Computed values

## elemental silicon (Si), Geᵢ, charge +1, spin 1/2, about C3v symmetry, nucleus: Si with 4 Si at 2.36 Å, 6.75 Å from the atom with the most spin
HSE results
remark: this charge is never the stable one; probably depends on the cell's size; the isotropic part lacks core polarization
isotropic hyperfine interaction with the ²⁹Si nucleus: -11.9 MHz
²⁹Si anisotropic hyperfine parameter b (with A∥ = a + 2b): -0.38 MHz

## zincblende SiGe (F-43m), Feᵢ, an ordered alloy, charge +1, spin 3/2, about C3v symmetry, nucleus: Si with 4 Ge at 2.40 Å, 4.62 Å from the atom with the most spin, mean of 3 alike
DD-PBE0 on HSE06 geometries results
remark: the isotropic part lacks core polarization
isotropic hyperfine interaction with the ²⁹Si nucleus: -2.27 MHz
²⁹Si anisotropic hyperfine parameter b (with A∥ = a + 2b): -0.38 MHz

## beta-trisilicon tetranitride (P6₃/m), V_N, charge +2, spin 1/2, on the N site with 3 Si at a mean 1.73 Å, about Cs symmetry, nucleus: Si with 3 N at 1.68 Å, with the most spin
DD-PBE0 on HSE06 geometries results
remark: this charge is never the stable one; the isotropic part lacks core polarization
isotropic hyperfine interaction with the ²⁹Si nucleus: -92.1 MHz
²⁹Si anisotropic hyperfine parameter b (with A∥ = a + 2b): -14.1 MHz

## sinoite (disilicon dinitride oxide), B_Si, charge 0, spin 1/2, about C1 symmetry, nucleus: Si with 1 O at 1.61 Å and 3 N at 1.69 to 1.81 Å, 1.81 Å from the atom with the most spin, mean of 2 alike
DD-PBE0 on HSE06 geometries results
remark: the isotropic part lacks core polarization
isotropic hyperfine interaction with the ²⁹Si nucleus: 28.5 MHz
²⁹Si anisotropic hyperfine parameter b (with A∥ = a + 2b): 0.32 MHz

## alpha-quartz silicon(IV) oxide (P3₂21), C_Si-Ga_Si pair, charge 0, spin 1/2, about C1 symmetry, nucleus: Si with 4 O at 1.60 to 1.66 Å, 1.66 Å from the atom with the most spin
DD-PBE0 on HSE06 geometries results
remark: the isotropic part lacks core polarization
isotropic hyperfine interaction with the ²⁹Si nucleus: 41.8 MHz
²⁹Si anisotropic hyperfine parameter b (with A∥ = a + 2b): -0.77 MHz

## 4H-carborundum, O_C-O_C pair, 4H polytype, charge +1, spin 1/2, on the hexagonal site of C and the hexagonal site of C, about C1 symmetry, nucleus: Si with 4 C at 1.87 to 1.88 Å, 3.01 Å from the atom with the most spin
r²SCAN on HSE06 geometries results
remark: this charge is never the stable one; the isotropic part lacks core polarization
isotropic hyperfine interaction with the ²⁹Si nucleus: -39.3 MHz
²⁹Si anisotropic hyperfine parameter b (with A∥ = a + 2b): -3.75 MHz

## indium gallium zinc oxide (InGaZnO₄) (P2/m), Li_Zn-Si_Ga pair, Ga and Zn ordered in rows, charge +1, spin 1/2, about C1 symmetry, nucleus: Si with 4 O at 1.64 to 1.68 Å, part of the defect, 5.08 Å from the atom with the most spin
DD-PBE0 on HSE06 geometries results
remark: the isotropic part lacks core polarization
isotropic hyperfine interaction with the ²⁹Si nucleus: 0.04 MHz
²⁹Si anisotropic hyperfine parameter b (with A∥ = a + 2b): -0.10 MHz

## zircon-type hafnium(IV) silicate, N_O-V_O pair, charge +2, spin 1/2, about Cs symmetry, nucleus: Si with 3 O at 1.63 Å and 1 N at 1.77 Å, 1.77 Å from the atom with the most spin
DD-PBE0 on HSE06 geometries results
remark: the isotropic part lacks core polarization
isotropic hyperfine interaction with the ²⁹Si nucleus: 31.8 MHz
²⁹Si anisotropic hyperfine parameter b (with A∥ = a + 2b): 0.96 MHz

## gallium mononitride (GaN), Si_Ga-V_Ga pair, charge +1, spin 3/2, about C1 symmetry, nucleus: Si with 4 N at 1.71 to 1.81 Å, part of the defect, 5.15 Å from the atom with the most spin
HSE results
remark: a state with opposed spins is lower; the ground state is unsure; the isotropic part lacks core polarization
isotropic hyperfine interaction with the ²⁹Si nucleus: 1.20 MHz
²⁹Si anisotropic hyperfine parameter b (with A∥ = a + 2b): -0.11 MHz